DFT results

B on Si's site near the interface of nitrided SiO2 on the polar faces of 4H-SiC (3.7 Å into the 4H-SiC from interface 1, the Si face, (0001), of 4H-SiC against nitrided SiO2) was studied in HSE06 hybrid DFT (remark: one site in one model; this method missed its lab check), where its (0/-1) charge transition level above the VBM of 4H-SiC equals 0.98 eV.